{"compound": "Cs3Na2Cl3IBr", "space_group": "I-4m2", "method": "DFT-PBEsol", "V/N [Å³ per atom]": 40}
{"compound": "Mn4FePtNi4", "space_group": "P4/m", "method": "DFT-PBEsol", "V/N [Å³ per atom]": 12}
{"compound": "Be2BO3H", "space_group": "R-3c", "system": "(0001) in-plane biaxial strain of +3%", "method": "hybrid DFT (HSE06)", "V/N [Å³ per atom]": 10}
{"compound": "C3H9ISn", "space_group": "P21/m", "method": "r2SCAN+D3(BJ)", "remark": "doubtful", "V/N [Å³ per atom]": 14}